DFT results

Compound, Symmetry, Functional, Remark, Mixing energy relative to Sc₄Ir₂In and Sc₄Ir₂Zn in the R-3m structure [meV per atom]
InZnIr₄Sc₈, C2/m, r2SCAN-L, doubtful: it includes the strain energy of another functional's geometry, 6.316